Computed values

Compound	Symmetry	Case	Method	Remark	Result
gaseous SiCl3(OPh)	-	name: trichloro(phenoxy)silane	G0W0@ωB97X-D3(BJ)//ωB97X-D3(BJ)	-	binding energy of the occupied level numbered 13 from the HOMO, degenerate sets counted once 14.9 eV; binding energy of the occupied level numbered 14 from the HOMO, degenerate sets counted once 15.0 eV; binding energy of the occupied level numbered 15 from the HOMO, degenerate sets counted once 15.4 eV; binding energy of the occupied level numbered 16 from the HOMO, degenerate sets counted once 15.6 eV; binding energy of the occupied level numbered 17 from the HOMO, degenerate sets counted once 16.1 eV; binding energy of the occupied level numbered 18 from the HOMO, degenerate sets counted once 16.6 eV
single W adatom on 1.5% biaxially tensile-strained Rh(111)	-	-	PBEsol	not checked against measurements	surface migration energy by the hopping mechanism, easiest direction 0.471 eV
a-In-Ga-O (cation ratio In:Ga = 1:1)	-	O atom (bonded to 3 In and 1 Ga; 3.77 Å from the defect) at an O vacancy holding one H (charge -1; as H on metal; the missing O was bonded to 1 In and 2 Ga; nearest metals Ga at 1.6 Å, Ga at 1.6 Å, In at 2.3 Å, In at 3.4 Å and Ga at 3.6 Å)	HSE06 on r2SCAN geometries	such values missed their lab check; a learned potential made the glass; metals trap two of the electrons, and in HSE06 such forms are almost never as stable as charge +1	C_Q(¹⁷O) -2.24 MHz
SiC (silicon carbide)	F-43m	Mo on Si's site at the Si core of the 90° Shockley partial, Burgers vector 1/6⟨112⟩, line along ⟨110⟩, glide plane (111), core structure: glide set, with the double-period reconstruction, one defect per 12.3 Å of line	r2SCAN	not checked against measurements	charge transition level ε(+1/0) at the dislocation core, relative to the bulk VBM 0.89 eV; charge transition level ε(+2/+1) in the bulk, relative to the VBM 0.38 eV; charge transition level ε(+1/0) in the bulk, relative to the VBM 0.94 eV
gaseous SnH2(PH3)	-	name: dihydrido(phosphine)tin	binary-encounter-Bethe (BEB) theory on G0W0 levels//ωB97X-D3(BJ)	not checked against measurements	energy of the electron-impact ionisation cross-section maximum 52 eV
α-cristobalite SiO$_{2}$(101) slab with single (Q3) silanols at a coverage of 4.9 nm⁻²	-	C atom (in C5H5MgO3; bonded to H and 2 C; C-C 1.34 to 1.49 Å) of the adsorbed product of the step O-Mg(C5H5)* + O3 → O-Mg(C5H5O3)* (earlier: MgCp2 binds at O-H and loses Cp as CpH), adsorbed at a surface density of 0.61 × 10¹⁴ per cm²	r2SCAN ΔSCF on r2SCAN+rVV10 geometries	its lab check passed, but had no case like this; the product may have lower forms	BE(C 1s) relative to E$_{vac}$ of the surface prior to adsorption (single-line experimental calibration) 288.58 eV
a Si vacancy with added 2 H near the interface of Si4O5N2 on Si(001)	-	1.0 Å into the Si from interface 1	HSE06	one site in one model; one charge is only metastable; includes a wider rearrangement of the stack; this method missed its lab check	(+2/0) charge transition level above the Si VBM -0.27 eV; (+1/0) charge transition level above the Si VBM -0.40 eV; (0/-1) charge transition level above the Si VBM 1.83 eV; (0/-2) charge transition level above the Si VBM 1.67 eV
a shorted capacitor of polar (Pca21) Hf0.5Zr0.5O2 (001) between RuAl(110) electrodes	-	8 cation planes thick, ordered alloy, CsCl-type RuAl strained to fit the film, abrupt single-domain model, polarization counted from cubic fluorite, with 1/2 O added and 1/2 H added for each outermost cation at its top interface	RPBE on r2SCAN+rVV10 geometries	not checked against measurements; such voltages were far off in lab checks, mostly with the wrong sign	built-in potential at zero displacement field (top minus bottom electron barrier) 0.07 V
aqueous Hf(OH)F$_{2}$-OHf(OH)$_{3}$ + H$_{3}$PO$_{4}$ reaction (Hf–O cleavage, HfO$_{2}$ cluster model)	-	3 additional explicit H₂O, etchant at 1 mol L⁻¹, path starting with binding of the new group at the metal center	ωB97M-V/SMD//B3LYP-D4	this method missed its lab check; the metal has fewer neighbors than in many solids, so may react far more easily than its film; the metal may hold too few waters; ωB97M-V's barriers on metals are below measured ones; forms with a further bridge, which can be much lower, were left out	gas-phase electronic component of the free-energy barrier at 25 °C 129.8 kJ mol⁻¹; implicit solvation term in ΔG‡ (25 °C) -90.9 kJ mol⁻¹; ZPE contribution to ΔG‡ at 25 °C 5.9 kJ mol⁻¹; thermal enthalpy term ΔH‡_therm of the Gibbs energy of activation at 25 °C -9.6 kJ mol⁻¹; entropy correction (-TΔS) to the Gibbs activation energy at 25 °C 21.3 kJ mol⁻¹
outward diffusion of N at the Nb(110) surface	-	1.6 N atoms/nm², from its most stable site 2.15 to 4.3 Å deep to that up to 2.15 Å deep	BEEF-vdW + harmonic transition-state theory on rescaled rev-vdW-DF2 geometries and vibrations	the same calculation in rev-vdW-DF2 missed its lab check	log10 k (k in s⁻¹) at 200 °C -5.9; log10 k (k in s⁻¹) at 300 °C -2.5; log10 k (k in s⁻¹) at 400 °C -0.2
beta-Ga2O3	C2/m	Ca on Ga's site next to a vacancy of Ga, on the Ga site with 4 O neighbours at a mean 1.84 Å and the Ga site with 6 O neighbours at a mean 2.00 Å, net spin 2 μB at charge 0 and 1 μB at charge -1	HISS	the same atoms are lower as another defect; such values missed their lab check	0 K emission peak width (FWHM) for capture of a CBM electron by the 0 charge state 0.60 eV
elementary step CH$_{3}$OH(ad) → CH$_{2}$OH(ad) + H(ad) on acac-modified Mo(321) (ligand density 1.8 nm⁻²)	-	1.67 nm² cell, acac: acetylacetonate	harmonic transition-state theory on RPBE//rev-vdW-DF2	the layer has a lower arrangement that the search missed	log10 k$_{fwd}$ (s⁻¹) at 200 °C 3.9; log10 k$_{fwd}$ (s⁻¹) at 300 °C 5.4; log10 k$_{fwd}$ (s⁻¹) at 400 °C 6.5; base-10 logarithm of the per-site reverse rate constant in s⁻¹ at 300 °C and unit coverages 4.6